Q: What does r2SCAN+rVV10 give for a surface Al atom (bonded to 6 Ni and 4 Al, and to Cl of the adsorbate; 0.1 Å above the adsorbate-free surface's top heavy atom; one of 4 alike) beside intact adsorbed TaCl5 on bare, unpassivated (110) NiAl (adsorbed at an areal density of 1.08/nm²)?
A: The d_min(Al–Ni) is 2.49 Å, the largest bonded Al–Ni distance is 2.62 Å, the lower end of the Al–Al bond-length range is 2.87 Å, the d_max(Al–Al) is 3.01 Å and the Al–Cl(ads) bond length is 2.42 Å.